DFT results

We ran DFT (r2SCAN) on Cd4Al6O13 (R-3, rhombohedral) and found that its density is 4.91 g/cm³, its energy above competing phases is 79 meV/atom and its cohesive energy is 5.24 eV/atom.
We ran DFT (r2SCAN) on CaTa2O6 (R3) and found that its density is 7.01 g/cm³, its energy above competing phases is 79 meV/atom and its cohesive energy is 7.08 eV/atom.
We ran DFT (r2SCAN) on KNb13O33 (P1, triclinic) and found that its density is 4.41 g/cm³, its energy above competing phases is 2 meV/atom and its cohesive energy is 6.67 eV/atom.
We ran r²SCAN+rVV10 on Rh2Ge3Te2Se (P-1, triclinic) and found that its density is 7.19 g/cm³, its cohesive energy is 4.29 eV/atom and its states at Fermi level is 0.06 per eV per atom.